Computed values

HSE06@PBE run on tetragonal CsKH2F4(100) surface (I422), film 8.9 angstroms in thickness (remark: doubtful: the cells may differ in a second way, such as a distortion that only some of them made, so their differences needn't come from the stated change) finished: ionization potential = 9.29 eV
PW91 run on monoclinic Sc5AlN6(100) surface (C2/m), film 6.7 angstroms in thickness finished: ionization potential = 3.31 eV
PBE0 run on PbCl2-type thorium disulphide(001) surface, film 12.8 angstroms in thickness finished: ionization potential = 6.02 eV
DFT-PBE run on Al4P3As (R3m), (11-20) surface, 9.8 Å film finished: ionization potential = 5.56 eV
DFT-r2SCAN run on orthorhombic Ga4AlSb5(100) surface (Imm2), film 6.6 angstroms in thickness finished: ionization potential = 4.87 eV
DFT-r2SCAN run on rocksalt magnesium monoxide(110) surface, film 7.4 angstroms in thickness finished: ionization potential = 4.79 eV [experiment: MgO (Fm-3m): ionisation energy 6.7 eV (MIES)]
PBE+D3(BJ) run on CsLiTeO4 (I-4), (100) surface, 15.1 Å film finished: ionization potential = 6.70 eV
DFT-PBE run on chalcopyrite GaAlP2(110) surface, film 3.9 angstroms in thickness finished: ionization potential = 5.86 eV
r2SCAN+rVV10 run on 3R-molybdenum(IV) selenide (R3m), freestanding sheet, 1-layer finished: ionization potential = 5.53 eV
DFT-r2SCAN run on rhombohedral Ba2PCl(11-20) surface (R-3m), film 6.9 angstroms in thickness finished: ionization potential = 2.90 eV
PBE+D3 run on rhombohedral Ge3Si(11-20) surface (R3m), H-passivated thin film, t = 9.8 Å finished: ionization potential = 4.34 eV
HSE06@PBE run on monoclinic MgP2SnS6 (C2), freestanding sheet, 2-layer slab finished: ionization potential = 5.99 eV